Computed values

- MgCr2O7 [Pm]: PBE atomic volume 29.6 Å3/atom
- alpha-Al2O3 [R-3c]: AFQMC on cohesion (against r2SCAN) auxiliary-field quantum Monte Carlo correction to the cohesive energy 0.01 eV atom⁻¹
- RuSeS [Pmn21]: r2SCAN atomic volume 16.9 Å3/atom
- Ni3Zn2Al [P4/mmm]: r2SCAN atomic volume 11.6 Å3/atom
- ZrVGe [I4/mmm]: PBEsol formation energy -0.73 eV atom⁻¹
- NaNb3O6 [Immm]: PBEsol, quasi-harmonic to first order orientationally averaged linear TEC α at T = 300 K (GGA-PBEsol) 7.3 ×10⁻⁶ K⁻¹, PBEsol mean coefficient of linear thermal expansion (CLTE) between 300 and 1000 K 8.8 ×10⁻⁶ K⁻¹, thermodynamic Gruneisen parameter γ_th from PBEsol at T = 300 K 1.27, (∂P/∂T)_V at 300 K from PBEsol 3.47 MPa/K
- SrAlSi [P-6m2]: r2SCAN total magnetic moment per atom 0.00 Bohr magnetons per atom
- Mg5RhPt4 [P4/mmm], ISPIN = 1: r2SCAN formation energy -0.82 eV atom⁻¹
- SrMg4Se5 [R-3m]: r2SCAN mass density 4.30 g cm⁻³, cohesive energy 3.73 eV atom⁻¹
- ThCr2Si2-type SrCo2Si2: PBE calculated band gap 0.00 eV
- LaPdH3 [P-6m2]: r2SCAN total magnetic moment per atom 0.00 Bohr magnetons per atom
- Na12Cu3Se8 [I-4m2]: r2SCAN+rVV10 mass density 3.21 g cm⁻³, formation energy ΔE_cp relative to the most competing phases 138 meV/atom, cohesive energy 2.97 eV atom⁻¹, density of states at the Fermi level 0.36 per eV per atom
- NbI3Br [Cm]: r2SCAN+D4 atomic volume 35.5 Å3/atom
- UO2Br2 [C2/m]: r2SCAN+U atomic volume 40.5 Å3/atom
- K4GaCr2F12 [I41md]: r2SCAN formation energy -3.04 eV atom⁻¹
- Y3MnNi8 [R-3m], double counting: fixed, kelvin: 600: PBEsol+DMFT at 600 K with a fixed double counting, paramagnetic DMFT bandgap E_g in the PM phase 0.0 eV, max. long-lived local moment m_z (DMFT, PM phase) 3.2 μ_B, largest DMFT instantaneous on-site magnetic moment (z component) 3.40 μ_B
- Ti4MoSi3 [I4/mcm]: r2SCAN formation energy -0.76 eV atom⁻¹
- Lu2MnFeO6 [P21/c]: r2SCAN+U (remark: the magnetic order is undecided) total magnetic moment per atom 0.40 Bohr magnetons per atom
- LaPd2Pt3 [P6/mmm]: r2SCAN atomic volume 18.5 Å3/atom
- Li2MnSiO4 [Pm]: r2SCAN+U mass density 3.13 g cm⁻³
- LaAuSi [I-4m2]: r2SCAN calculated band gap 0.00 eV
- TiBr2Cl [Cmcm]: r2SCAN+U+rVV10 (remark: the magnetic order is undecided) total magnetic moment per atom 0.25 Bohr magnetons per atom
- Rb2NiMn2O6 [C2/m]: r2SCAN formation energy -1.81 eV atom⁻¹
- EuCdSn [P-62m]: r2SCAN+rVV10 elastic shear modulus 31 GPa, Young's modulus E 77 GPa